{"compound": "SiO2(101) (α-cristobalite, 4.9 single silanols/nm²)", "system": "band of the Si-O stretch of O bonded to Hf and Si (mixed with the Hf-O stretch of O bonded to Hf and Si; one mode per cell) at the reacting site before the step Hf-O-H* + InMe3 → Hf-O-InMe2* + CH4 (earlier: HfCl4 binds at O-H and loses Cl as HCl, then H2O replaces the grafted group's Cl with OH, releasing HCl (three times)), in-plane cell area of 1.6 nm²", "method": "DFT (PBEsol)", "remark": "such values missed their lab check in r2SCAN+rVV10", "harmonic wavenumber [cm⁻¹]": 1036}